{"formula": "LaSc3Ge4Si4", "sg": "C222", "xc": "DFT-PBE", "remark": "doubtful: the cell and its end members may not have kept one structure", "energy of mixing from LaGeSi and ScGeSi in the I-4m2 structure [meV/atom]": 24.22}